Simulation summary

compound	space group	theory	imaginary part of the dielectric constant due to interband transitions at 3 eV	imaginary part of the dielectric constant due to interband transitions at 5 eV
BaZnGa2Sn	Imm2, no. 44	r2SCAN	17	5.4
Pd15AuIn4	P4/mmm	r2SCAN	9.8	5.6
LaPd5Sn2	Immm	r2SCAN	14	7.9
La6Zn5	Immm, no. 71	r2SCAN	8.1	4.9